First-principles data

Crystal; System; Theory; Remark; Bond length O-Si [Å]; Bond length O-Mo (to the adsorbate) [Å]
SiO2(101) (α-cristobalite, single SiOH: 4.9 nm⁻²); "surface O atom (bonded to Si, and to Mo of the adsorbate; 0.2 Å below the adsorbate-free surface's top heavy atom) beside the adsorbed product of the step O-Mo(NtBu)2(NMe2)* + H2O → O-Mo(NtBu)(NHtBu)(NMe2)(OH)* (earlier: Mo(NtBu)2(NMe2)2 binds at O-H and loses NMe2 as HNMe2), surface concentration Γ = 0.61 nm⁻²"; r2SCAN+rVV10; the product may have lower forms; 1.61; 1.96